DFT results

crystal; space group; case; method; remark; specific surface energy [J/m^2]
(11-20)-oriented HfRu2Sb2Zr surface; R3m; 4.4 Å film; PET-OMAD-S (machine-learned potential); -; 1.48
nickel disilicide (NiSi2); I4/mcm; (100) surface, 5.5 Å film; DFT (PBEsol); -; 1.40
Ta3Ti; Fm-3m; (110) surface, 4.7 Å film; optB88-vdW; doubtful: it includes the strain energy of another functional's geometry; 2.40
(100)-oriented O6Sr2TiZr surface; I4/m; 11.2 Å film; DFT (PBEsol); -; 1.09
(110)-oriented AuInSn surface; I4mm; 7.0 Å film; PET-MAD-S 1.6 (machine-learned potential); -; 0.43
Mg3ZnCd2Te6; Cm; (010) surface, 20.4 Å film; r2SCAN meta-GGA; -; 0.34
(10-10)-oriented Fe2P-type GePd2 surface; -; 11.6 Å film; DFT (PBEsol); -; 1.57
(001)-oriented AsPTa surface; P2/m; 4.0 Å film; DFT (PBE); -; 1.91
(11-20)-oriented Br3CsV surface; P6_3/mmc; 14.9 Å film; SevenNet-l3i5 (machine-learned potential); not the ground state; 0.07
(10-10)-oriented 4H-zinc sulfide surface; P6_3mc; 10.0 Å film; PET-OMAD-S (machine-learned potential); -; 0.60
PdSe2; Pa-3; (001) surface, 9.4 Å film; r2SCAN meta-GGA; doubtful: it includes the strain energy of another functional's geometry; 0.29
InGaP2; P3m1; (11-20) surface, 4.0 Å film; DFT (PBEsol); doubtful: it includes the strain energy of another functional's geometry; 0.55